At the HSE06 on r2SCAN geometries level, a Ga atom (bonded to 4 O; 3.40 Å from the defect) at an O vacancy holding one H (charge -1; as H on metal; the missing O was bonded to 1 In, 1 Ga and 1 Zn; nearest metals Ga at 1.7 Å, Zn at 1.9 Å, Zn at 2.9 Å, In at 3.2 Å and In at 3.6 Å) in low-density amorphous structure of InGaZnO4 at 5.24 grams per cubic centimetre (remark: such values missed their lab check; a learned potential made the glass; it may ionize in a larger cell; metals trap two of the electrons, and in HSE06 such forms are almost never as stable as charge +1) shows a ⁷¹Ga QCC (C_Q) of 12.7 MHz.

According to r2SCAN, the tin-copper pair (Sn(Si)–Cu(i)) in alpha-quartz silica (space group #154) (charge +1, atom: O with 1 Si at 1.65 Å, 1 Cu at 1.89 Å and 1 Sn at 1.99 Å, 1.9 Å from the defect) has a ground-state q_Bader(O) of -1.43 e and a defect-induced change in the Bader charge on oxygen of 0.20 e.

At the r2SCAN level, the silicon-oxygen pair (Si(Hf)–O(i)) in baddeleyite-type hafnium oxide (in its lowest form at each charge) (remark: not checked against measurements) shows a relaxation volume of the defect with charge -2, electron chemical potential at the VBM of -0.9 Å³, a relaxation volume ΔV_rel of the -2 charge state, Fermi energy at the conduction band edge of -2.6 Å³, a slope of defect formation energy vs. (001) biaxial tensile strain, charge state -2, Fermi level at VBM of 38 meV/% and a strain coefficient of the formation energy for uniaxial stress along [100], tension positive, charge state q = -2, EF = VBM of -35 meV/%.

According to HSE06 at r2SCAN's lattice, a magnesium interstitial in diamond cubic silicon (charge +2, Td symmetry, atom: the defect's Mg, with 10 Si as neighbours) has an ωE (stiffest axis, all other atoms clamped, 64-site cell, 1 k-point) of 314 1/cm.

According to rev-vdW-DF2, Mo((CH3)3CN)2(N(CH3)2)2 adsorbed on Mo(111) (remark: this method missed its lab check; some starts fell apart, so it may be short-lived) has an energy of adsorption (negative = exothermic) of -4.77 eV and a formation energy relative to Mo(s), CH4(g), NH3(g) and H2(g) of 5.75 eV.

According to harmonic transition-state theory on optB88-vdW//rev-vdW-DF2, H loss from cyclo[C(CH3)CH2CH2CH2CH]* to the surface, giving cyclo[C(CH3)CH2CH2CHCH]* + H*, on Ru(0001) (remark: the same calculation in rev-vdW-DF2 missed its lab check on barriers) has a log10 of the forward rate constant in s⁻¹ at 200 °C of 10.9, a log10 of the forward rate constant in s⁻¹ at 300 °C of 11.3, a log10 of the forward rate constant in s⁻¹ at 400 °C of 11.6, a log₁₀(k_−1/s⁻¹), reverse step, per site with θ = 1 for each reacting adsorbate, T = 300 °C of 7.0 and a log₁₀ of the surface reaction probability per collision from the gas phase at 300 °C of 0.0.